Calculations on zirconium in place of an tungsten atom in amorphous W50Si20N30 (averaged over sites) with PBEsol on r2SCAN geometries (remark: not checked against measurements; a learned potential made the glass; some hops end in hardly any well; sites were chosen for an easy hop of the host's atom) yield a migration barrier into a neighboring W vacancy of 0.73 eV. With ωB97M-V//ωB97X-D3(BJ), we obtain for the gas-phase dissociative ionization e⁻ + AsMe2(NHtBu) → AsMe2⁺ + NHtBu + 2 e⁻ (remark: not checked against measurements) a thermochemical threshold at 0 K of 10.48 eV. Calculations on H2O(ads) → OH(ads) + H(ads) on Me-amd-precovered (2.4 nm⁻²) Ru(10-15) (1.69 nm² cell, Me-amd: N,N'-dimethylacetamidinate) with r2SCAN+rVV10//rev-vdW-DF2 (remark: the same calculation in rev-vdW-DF2 missed its lab check on clean surfaces' barriers) yield an E_TS − E_IS, with the adsorbed reactant as initial state of 0.72 eV and a transition-state energy relative to the separately adsorbed products of 1.49 eV. Calculations on the band of the symmetric Zn-F stretch of F bonded to three Zn (6 modes per cell) on fluorinated wurtzite ZnO(0001), with 5.6 bridging F per nm² (cell covering 1.1 square nanometres) with PBEsol (remark: not checked against measurements; the slab has an unscreened polarization field; less sure, as it couples to atoms that were held) yield an I_IR per cell (E ⊥ surface) of 82 km/mol. Calculations on a vacancy of Hf next to interstitial H in HfO2 (space group Pca21) (charge -1, C1 symmetry) with HSE06 at r2SCAN's lattice yield a hydrogen–oxygen bond distance in the defect center of 0.973 Å, a d(H···O) from the defect H to the closest acceptor it faces of 2.067 Å and an O–O bond length at the defect of 1.455 Å. With r²SCAN, we obtain for Be on Ga's site next to a vacancy of N in wurtzite GaN (space group P63mc) (net spin 0 μB at charge +2 and 1 μB at charge +1) (remark: one charge is never the lowest (negative U); such energies were too low in their lab check) a vertical photoluminescence energy for electron capture at charge +2 of 0.87 eV and an E_abs for hole photoemission to the valence band from q = +2 (vertical) of 1.49 eV. Calculations on the reaction P-O + HBr → P-Br + H-O of one molecule with one P-O bond in phosphosilicate glass with one P to eight Si (modelled as Si32P4O74) (at one 1.56 Å bond picked as typical, with the attacked P bonded to 4 O, and the leaving O to 1 P and 1 Si at an angle of 127° to the bond) with PBE0-D3(BJ) on r2SCAN+rVV10 geometries (remark: the glass is a bond-switching model; the highest of 2 saddles; a higher saddle may lie on the way) yield a calculated HOMO–LUMO gap of the transition-state cell at Γ of 7.09 eV. With G0W0@ωB97X-D3(BJ)//ωB97X-D3(BJ), we obtain for gaseous SiH2(C2H4) (name: (ethylene)dihydridosilicon) (remark: not checked against measurements) a BE of occupied level 9 (levels counted from the highest, degeneracies grouped) of 24.4 eV. With RPBE on rescaled rev-vdW-DF2 geometries, we obtain for F absorbed interstitially just under the (110) surface of Rh (F coverage of 1.6 atoms/nm², most favorable site 2.15 to 4.3 Å beneath the surface) (remark: the same calculation in rev-vdW-DF2 missed its lab check on pure metals) a ΔE_abs = E(host + F) + ½ E(H2, gas) − E(host) − E(HF, gas) of 5.47 eV and a ΔE relative to on-surface F of 5.47 eV. Calculations on a regular Hf-O bond near the interface of orthorhombic Hf0.5Zr0.5O2(100) on amorphous Al2O3 (0.0 Å into the amorphous Al2O3 from interface 1, total charge 0, reaction: among the atoms of Hf-O + H2O, a step that breaks Al-O, Al-O, Al-O and O-H and forms Zr-O, Hf-O, Al-O, Al-O, Al-O and O-H) with r²SCAN (remark: one path at one site in one model; a more direct path may be much lower; only H's modes are counted, with one too many at the saddle; not checked against measurements) yield a vibrational zero-point term in the forward activation barrier for ¹H of -0.019 eV, a zero-point energy of the transition state minus that of the reactant state, with deuterium of -0.014 eV, a ZPVE correction to the reverse reaction barrier with H of -0.005 eV, a zero-point energy correction to the reverse barrier for deuterium of -0.004 eV, a ZPE correction to the reaction energy (H) of -0.014 eV and a reaction ZPE change, products minus reactants, with D of -0.010 eV. Calculations on the removal of one surface atom as CCl4(g) on Cl-adsorbed diamond(100) (θ = 19.8 Cl/nm², clean starting surface: 2×1, symmetric dimers) (simulation cell with a 1.01 nm² cross-section parallel to the surface) with r2SCAN+rVV10 (remark: not checked against measurements; a rebuilt layer, which a real surface needn't reach; an upper bound; r2SCAN+rVV10's magnetism here may be an artefact) yield a lowest removal energy found among the sites, with any ligands supplied by the surface of 1.72 eV. Calculations on gaseous Mg(OH)(acac) (name: (acetylacetonato)(hydroxo)magnesium) with ωB97M-V//ωB97X-D3(BJ) (remark: not checked against measurements) yield a vertical ionization energy of 8.95 eV, an AIE of 8.51 eV, an adiabatic electron affinity E_ea of 0.25 eV and a vertical detachment energy (VDE) of the anion of 0.55 eV. Calculations on an O atom (bonded to 2 In, 1 Ga and 1 Zn; 3.03 Å from the defect) at an O vacancy holding one H (charge -1; as H on metal; the missing O was bonded to 1 In, 1 Ga and 1 Zn; nearest metals Ga at 1.5 Å, In at 1.8 Å, Zn at 2.1 Å, In at 3.6 Å and In at 3.6 Å) in amorphous phase of In-Ga-Zn-O with 2:1:1 cation stoichiometry with r²SCAN (remark: such values missed their lab check; a learned potential made the glass; it may ionize in a larger cell; metals trap two of the electrons, and in HSE06 such forms are almost never as stable as charge +1) yield an oxygen-17 quadrupolar coupling C_Q of -0.59 MHz and an EFG asymmetry parameter η of 0.81. Calculations on a perovskite-type SrZrO3/BaZrO3 superlattice with (111) interfaces (alternating 2 and 2 cation layers, stress-free, space group P-1) with HSE06 on r2SCAN+rVV10 geometries (remark: not checked against measurements) yield a calculated E_gap of 5.01 eV. Calculations on the reaction Co(tmeda)Cl2* → Co(tmeda)Cl* + Cl* on Co/Si-terminated CoSi2(110) (tmeda: tetramethylethylenediamine) with rev-vdW-DF2 yield a transition-state Co–Cl bond length for the bond being broken of 2.50 Å, a ν_imag of the transition state (magnitude, slab frozen) of 126 cm-1, a net atomic Bader charges summed over the adsorbate in the transition state of -0.59 e and a zero-point vibrational energy correction to the forward reaction barrier of -0.03 eV. With transition-state theory with Eckart tunneling on PBE0-D3(BJ)//ωB97X-D3(BJ), we obtain for the gas-phase ligand exchange MoO(CH3)3Cl + Al(CH3)3 → MoO(CH3)4 + Al(CH3)2Cl (remark: not checked against measurements; a lower saddle may exist; overstated, as the saddle lies below the reactants) a log10(k_∞/cm³ molecule⁻¹ s⁻¹) at 100 °C of -12.7, a log10(k_∞/cm³ molecule⁻¹ s⁻¹) at 200 °C of -13.3, a log10(k_∞/cm³ molecule⁻¹ s⁻¹) at 300 °C of -13.6 and a log10(k_∞/cm³ molecule⁻¹ s⁻¹) at 400 °C of -13.8. With RPBE//rev-vdW-DF2, we obtain for the reaction Si3H8* → SiH3SiH2SiH2* + H* on Ni/Si-terminated NiSi(111) precovered with 1.7 CH2CHCH2 per nm² (1.16 nm² cell) (remark: the saddle has no imaginary mode on a rigid slab; the saddle is mainly another motion than the bond's breaking; the reactant is unbound in this method, so this means little) an E_TS − E_IS, with the adsorbed reactant as initial state of 0.23 eV. Calculations on a Re_{In} center in indium aluminum phosphide (InAlP2) (space group P-4m2) with r2SCAN with HSE06 band edges yield a zero-phonon line (ZPL) for electron capture at q = +1 of 1.43 eV, a d_FC (electron capture, initial charge state +1) of 0.13 eV and a 300 K emission peak width (FWHM) for capture of a CBM electron by the +1 charge state of 0.19 eV. Calculations on Ta replacing Si at the (131) twin boundary in C54-phase TiSi2 (boundary solute density of one atom per 0.73 nm², a, b and c assigned from shortest to longest axis) with PBEsol (remark: not checked against measurements) yield a ΔW_sep per solute atom (Rice-Wang), solute at the most stable site of either fracture surface, negative for embrittlement of -0.01 eV. Calculations on Cu migration by the vacancy mechanism in RhAl (space group Pm-3m) (on Al's site, paired with a vacancy of Al, rich limits set by the pure elements or spontaneous vacancies, ignoring other compounds) with RPBE on r2SCAN geometries (remark: the same calculation in r2SCAN missed its lab check; diffusion in real samples may be far faster) yield a Rh-rich activation energy for diffusion via equilibrium vacancies of 2.27 eV and an Al-rich activation energy for diffusion via equilibrium vacancies of 3.85 eV. With PBEsol ΔSCF on r2SCAN+rVV10 geometries, we obtain for a Cl atom (bonded to Si; one of 5 alike) of intact adsorbed Si2Cl6 on (0001) surface of β-Si3N4 with OH and NH coverages of 6.0 and 6.0 nm⁻² (adsorbed at an areal density of 0.67/nm²) (remark: not checked against measurements; the surface is metastable, as it has a lower form; partly dissociated, with a bond stretched by over 18%; a bond of the surface opens) a Cl 2p3/2 BE shift (reference: Cl attached to Si in Si2Cl6 vapor) of -1.18 eV. With r2SCAN with a full core hole, we obtain for an O atom (neighbours Ga at 1.86 Å (which has 5 O), Ga at 1.90 Å (4 O), In at 2.12 Å (6 O)) in amorphous phase of In-Ga-Zn-O with 2:3:1 cation stoichiometry (defect-free quenched configuration #6, spectral broadening 1 eV, measured ZnO peak used as the energy calibration standard) (remark: not checked against measurements; a learned potential made the glass) a maximum cross-section σ_max of the 1st of 3 O K-edge absorption peaks of 1.31 Mb, a σ_abs at O K-edge peak 2 of 3 of 0.70 Mb and an absolute height of the 3rd of 3 oxygen K-edge absorption peaks of 0.72 Mb. Calculations on w-Al0.75Sc0.25N with 6.25% O on the anion sublattice and 2.08% compensating vacancies on the cation sublattice (uniform switching path through layered-hexagonal, (0001) film, ε_biax = -1%, one quasirandom Al35Sc12N45O3 cell) with LDA yield a P_s along c (ΔP/2) of 118.7 μC/cm². With HSE06-D3//r2SCAN+rVV10, we obtain for O3 on Si-H-terminated α-cristobalite SiO2(101) (4.9 Si-H per nm²) (not dissociated, surface concentration 0.61E14 cm-2) (remark: not checked against measurements; at best metastable, as a reacted form is lower in r2SCAN+rVV10) an energy of adsorption, negative when adsorption is favorable of -0.15 eV. With TASK on r2SCAN geometries, we obtain for bismuth-doped β-Ga2O3 (C2/m) at a doping level of 6.3×10²⁰ cm⁻³ (1.67% of the gallium sites) (periodically repeated neutral dopants, site with 6 O neighbors, r2SCAN lattice constants of the pristine host, no SOC) (remark: not checked against measurements) a CB velocity ratio (doped/undoped, corrected for zone folding, at the E_F expected for 1 e⁻ per dopant) of 0.97, an unfolded conduction band (CB) weight at the Fermi level for an electron density equal to the dopant density of 93 %, a Bi contribution to the conduction band at the energy reached by filling it with one electron per dopant of 0.7 % and a conduction-band character from the original atom on the dopant site before substitution, at the one-electron-per-dopant Fermi level of 0.9 %. With r²SCAN, we obtain for an In atom (bonded to 5 O; 2.71 Å from the defect) at interstitial H (charge -1; as a hydroxyl; nearest metals Zn at 2.5 Å, Zn at 2.6 Å, In at 2.7 Å, In at 2.8 Å and In at 2.9 Å) in amorphous In-Zn mixed oxide with a molar In-to-Zn ratio of 2:1 (remark: such values missed their lab check, which had only other elements; a learned potential made the glass; metals trap two of the electrons, and in HSE06 such forms are almost never as stable as charge +1; includes a lasting rearrangement of the glass) a ¹¹⁵In nuclear quadrupole coupling constant (C_Q) of 177 MHz and an EFG asymmetry parameter η of 0.80. With PBE0-D3(BJ) on r2SCAN+rVV10 geometries, we obtain for the reaction W-O + HBr → W-Br + H-O of one molecule with one W-O bond in WO3 (amorphous) (mean from a sample of 2 typical bonds) (remark: barely checked against measurements; a learned potential made the glass; its cells are open ones, with large voids; probably about 0.2 eV too low, to judge by coupled cluster on molecules; the search is unsure in glasses with a metal; many such bonds gave no path; at some sites the attacked bond doesn't fully break) a ΔE‡ (relative to the separated gas molecule and glass) of 0.52 eV. With HSE06-D3(BJ) on r2SCAN+rVV10 geometries, we obtain for a bilayer of GaSe-type Ga2SeTe (Te-Ga-Ga-Se from the bottom) on SnSe2 in AbC BaaB stacking (registry given bottom first, anions in caps, strained to a shared lattice constant a) (remark: not checked against measurements; sensitive to the layer spacing, which this method didn't relax) an energy relative to AbC AccA stacking of 22.41 meV per unit cell. Calculations on a pair made of a vanadium substitutional on silicon and a native carbon interstitial in 4H-carborundum (4H polytype, charge +2, Cs symmetry, local vibrational mode: the 3rd highest of 3 found about its light atoms, mostly of atoms other than the defect's C, in a phonon gap) with r²SCAN (remark: further local modes may be missing) yield a squared amplitude of the mode's normalized mass-weighted eigenvector on one C atom 1.47 Å from the defect's C of 0.22, a squared amplitude of the mode's normalized mass-weighted eigenvector on one C atom 1.44 Å from the defect's C of 0.12, a mode kinetic energy fraction on the larger contributor of 2 nearby Si atoms of 0.07, a modal KE fraction (nearby Si, lower value of 2) of 0.06 and a KE(defect C)/KE(mode) of 0.06. With r2SCAN+rVV10, we obtain for tetragonal (P42/nmc) Hf0.75Zr0.25O2:Al with Al at a cation-site fraction of 12.5% and compensating V_O at an O-site fraction of 3.12% (zero pressure, one Hf21Zr7Al4O62 SQS) (remark: this method missed its lab check; the tetragonal cell is distorted, and is tetragonal only on average) a ΔE vs. Pca2_1 of -42.2 meV per formula unit. With LAK on r2SCAN geometries, we obtain for a Zn atom (bonded to 4 O; 3.20 Å from the defect) at an O vacancy holding one H (charge +1; as H on metal; the missing O was bonded to 2 Ga and 1 Zn; nearest metals Ga at 2.1 Å, Zn at 2.3 Å, Ga at 2.4 Å, Ga at 3.0 Å and Zn at 3.2 Å) in amorphous Ga-Zn mixed oxide with a molar Ga-to-Zn ratio of 1:2 (remark: such values missed their lab check; a learned potential made the glass; includes a lasting rearrangement of the glass) a ⁶⁷Zn quadrupole coupling C_Q (eQV_zz/h) of -11.5 MHz. Calculations on C in place of O with additional H near the interface of amorphous SiO2 atop amorphous InGaZnO4 in model 2 (a-InGaZnO4 side of interface 1, d = 1.9 Å) with HSE06 (remark: one site in one model; a metastable level; the glass itself may hold the carrier; its depth differs with its charge; this method missed its lab check) yield an E(0/-1) − E_V, with E_V of amorphous InGaZnO4 of 2.11 eV.